DFT results

Sc atom occupying one Al site at a Σ11 (113)/[1-10] symmetric tilt grain boundary in Cu3Au-type Al3Sc, interface area per antisite atom A = 1.11 nm² by r²SCAN (remark: not checked against measurements) => segregation energy at the most stable site, relative to a substitutional site in bulk Al3Sc (negative = favorable segregation) -0.60 eV